Calculated properties

Task: estimate the rev-vdW-DF2 result for an ordered monolayer of the carboxylic acid C13H23F3O2 (R-COOH → RCOO* + ½ H2, R = 12,12,12-trifluorododecyl) on unmodified iridium (111) (3.93 molecules/nm², 1 per cell) (remark: not checked against measurements).
Answer: work function of the surface without the monolayer 5.78 eV

Task: estimate the optB88-vdW on rev-vdW-DF2 geometries result for an ordered monolayer of the alcohol C4H10O (R-OH → RO* + ½ H2, R = butyl) on unmodified aluminum (111) (3.63 molecules/nm², 1 per cell) (remark: not checked against measurements; noisy by about 0.05 eV).
Answer: work function of the surface without the monolayer 4.23 eV